Compound; Symmetry; Functional; Remark; Result
CrCoNi2; P4/mmm; MACE-MPA-0 (machine-learned potential); -; "shear modulus (Hill average) 131.2 GPa; Young's modulus (Hill average) 326.4 GPa; elastic constant C11 327.4 GPa; elastic constant C12 145.2 GPa; elastic constant C13 145.3 GPa; elastic constant C33 388.8 GPa"
ordered HgTe₀.₂₅Se₀.₇₅; Pm; rVV10; -; "shear modulus (Hill average) 7.38 GPa; Young's modulus (Hill average) 20.07 GPa; highest zone-centre vibration of the computed cell 171.1 cm⁻¹; energy of mixing from HgSe and HgTe in the Pnma structure 5.393 meV/atom; Poisson's ratio (Hill average) 0.359"
CaCu₂GeSe₄; I4̄2m; PET-MAD-S 1.6 (machine-learned potential); -; "shear modulus (Hill average) 13.36 GPa; Young's modulus (Hill average) 36.94 GPa; elastic constant C11 83.35 GPa; elastic constant C12 58.80 GPa; elastic constant C13 47.55 GPa; elastic constant C33 47.01 GPa"
CuPY; P6̄m2; SevenNet-0 (machine-learned potential); -; "shear modulus (Hill average) 29.86 GPa; Young's modulus (Hill average) 79.48 GPa; elastic constant C11 132.5 GPa; elastic constant C12 59.93 GPa; elastic constant C13 52.45 GPa; elastic constant C33 113.2 GPa"
AlAs₅B₂In₂; Cm; PBEsol; -; "shear modulus (Hill average) 45.93 GPa; Young's modulus (Hill average) 115.8 GPa; highest zone-centre vibration of the computed cell 600.9 cm⁻¹; energy of mixing from Al3B2As5 and In3B2As5 in the Imm2 structure -0.691 meV/atom; Poisson's ratio (Hill average) 0.260; Vickers hardness (empirical estimate) 6.936 GPa"
NbGa; Cmmm; PET-MAD-S 1.6 (machine-learned potential); doubtful: it relaxed to a cell whose proportions differ from the given one's by over 8%; "shear modulus (Hill average) 65.59 GPa; Young's modulus (Hill average) 166.9 GPa; Poisson's ratio (Hill average) 0.272; longitudinal speed of sound in a polycrystal 5.064 km/s; transverse speed of sound in a polycrystal 2.832 km/s; elastic Debye temperature 368.6 K"
AsBaCdH; P4/nmm; PET-MAD-S 1.6 (machine-learned potential); -; "shear modulus (Hill average) 24.84 GPa; Young's modulus (Hill average) 60.92 GPa; elastic constant C11 93.79 GPa; elastic constant C12 14.10 GPa; elastic constant C13 22.85 GPa; elastic constant C33 43.43 GPa"
ordered Mg₀.₂₅Hg₀.₇₅Te; I4̄2m; PBEsol; -; "shear modulus (Hill average) 13.12 GPa; Young's modulus (Hill average) 35.50 GPa; elastic constant C11 50.21 GPa; elastic constant C12 35.15 GPa; elastic constant C13 34.94 GPa; elastic constant C33 50.52 GPa"
CaI₄Li₂; C2/m; PET-OMat-S (machine-learned potential); -; "shear modulus (Hill average) 5.41 GPa; Young's modulus (Hill average) 13.90 GPa; Poisson's ratio (Hill average) 0.284; longitudinal speed of sound in a polycrystal 2.260 km/s; transverse speed of sound in a polycrystal 1.241 km/s; elastic Debye temperature 122.6 K"
ordered Ba₂Sb₀.₅P₀.₅; Cmcm; PET-MAD-S 1.6 (machine-learned potential); -; "shear modulus (Hill average) 16.81 GPa; Young's modulus (Hill average) 42.33 GPa; highest zone-centre vibration of the computed cell 179.8 cm⁻¹; Poisson's ratio (Hill average) 0.259; longitudinal speed of sound in a polycrystal 3.226 km/s; transverse speed of sound in a polycrystal 1.841 km/s"
ordered CaBr₃.₅Cl₀.₅; P1; PET-MAD-S 1.6 (machine-learned potential); -; "shear modulus (Hill average) 8.68 GPa; Young's modulus (Hill average) 22.24 GPa; highest zone-centre vibration of the computed cell 305.8 cm⁻¹; energy of mixing from CaCl4 and CaBr4 in the P-1 structure 26.13 meV/atom; Poisson's ratio (Hill average) 0.281; longitudinal speed of sound in a polycrystal 2.808 km/s"
As₂Ge₃P₃SbZn₃; Cm; MACE-MPA-0 (machine-learned potential); -; "shear modulus (Hill average) 25.42 GPa; Young's modulus (Hill average) 66.12 GPa; highest zone-centre vibration of the computed cell 344.0 cm⁻¹; energy of mixing from ZnGePAs and ZnGePSb in the R3m structure -0.038 meV/atom; Poisson's ratio (Hill average) 0.301; longitudinal speed of sound in a polycrystal 4.355 km/s"
InNa₃O₆Tl₂; C2/m; MACE-MPA-0 (machine-learned potential); -; "shear modulus (Hill average) 38.91 GPa; Young's modulus (Hill average) 99.08 GPa; Poisson's ratio (Hill average) 0.273; longitudinal speed of sound in a polycrystal 4.231 km/s; transverse speed of sound in a polycrystal 2.364 km/s; elastic Debye temperature 327.6 K"
AgGaMgRh; F4̄3m; PET-OMAD-S (machine-learned potential); -; "shear modulus (Hill average) 22.37 GPa; Young's modulus (Hill average) 63.25 GPa; elastic constant C11 124.2 GPa; elastic constant C12 120.8 GPa; elastic constant C44 66.52 GPa; Poisson's ratio (Hill average) 0.413"
Al₂PtRu₃Ti₂; I4̄m2; PET-MAD-S 1.6 (machine-learned potential); -; "shear modulus (Hill average) 111.2 GPa; Young's modulus (Hill average) 280.3 GPa; elastic constant C11 342.4 GPa; elastic constant C12 134.2 GPa; elastic constant C13 111.6 GPa; elastic constant C33 358.5 GPa"
ordered LaZnAl₂Si₀.₅Ge₀.₅; Amm2; PET-OMAD-S (machine-learned potential); -; "shear modulus (Hill average) 28.34 GPa; Young's modulus (Hill average) 75.61 GPa; highest zone-centre vibration of the computed cell 329.7 cm⁻¹; energy of mixing from LaZnAl2Si and LaZnAl2Ge in the I4mm structure 0.084 meV/atom; Poisson's ratio (Hill average) 0.334; longitudinal speed of sound in a polycrystal 4.596 km/s"
FeGaMn₂; P4/mmm; MACE-MPA-0 (machine-learned potential); -; "shear modulus (Hill average) 55.37 GPa; Young's modulus (Hill average) 145.9 GPa; elastic constant C11 209.8 GPa; elastic constant C12 67.37 GPa; elastic constant C13 125.7 GPa; elastic constant C33 142.2 GPa"
HgBiP; R3m; r2SCAN; doubtful: it relaxed to a cell whose proportions differ from the given one's by over 8%; "shear modulus (Hill average) 7.63 GPa; Young's modulus (Hill average) 20.12 GPa; elastic constant C11 53.59 GPa; elastic constant C12 22.16 GPa; elastic constant C13 14.14 GPa; elastic constant C33 12.73 GPa"
As₃In₇P₂Sb₂; R3m; PET-OMAD-S+D3(BJ) (machine-learned potential); -; "shear modulus (Hill average) 22.51 GPa; Young's modulus (Hill average) 59.51 GPa; elastic constant C11 89.68 GPa; elastic constant C12 39.23 GPa; elastic constant C13 35.47 GPa; elastic constant C33 102.6 GPa"
IrSiTa; F4̄3m; PET-OMat-S (machine-learned potential); -; "shear modulus (Hill average) 74.82 GPa; Young's modulus (Hill average) 200.2 GPa; elastic constant C11 285.0 GPa; elastic constant C12 165.5 GPa; elastic constant C44 86.96 GPa; Poisson's ratio (Hill average) 0.338"
O₅Sb₂Si; Cmc2₁; PBEsol; -; "shear modulus (Hill average) 40.75 GPa; Young's modulus (Hill average) 104.1 GPa; highest zone-centre vibration of the computed cell 1037 cm⁻¹; Poisson's ratio (Hill average) 0.277; longitudinal speed of sound in a polycrystal 4.931 km/s; transverse speed of sound in a polycrystal 2.736 km/s"
ordered AlP₀.₆Sb₀.₄; R3m; PBEsol; -; "shear modulus (Hill average) 37.04 GPa; Young's modulus (Hill average) 94.33 GPa; elastic constant C11 124.6 GPa; elastic constant C12 43.25 GPa; elastic constant C13 37.45 GPa"
Cu₄NiZr; F4̄3m; PET-OMat-S (machine-learned potential); -; "shear modulus (Hill average) 50.79 GPa; Young's modulus (Hill average) 136.0 GPa; elastic constant C11 208.1 GPa; elastic constant C12 106.3 GPa; elastic constant C44 50.73 GPa; Poisson's ratio (Hill average) 0.338"
CN₂Nb₃; I4/mmm; PET-OMAD-S (machine-learned potential); -; "shear modulus (Hill average) 150.9 GPa; Young's modulus (Hill average) 385.5 GPa; elastic constant C11 486.4 GPa; elastic constant C12 295.3 GPa; elastic constant C13 108.3 GPa; elastic constant C33 605.1 GPa"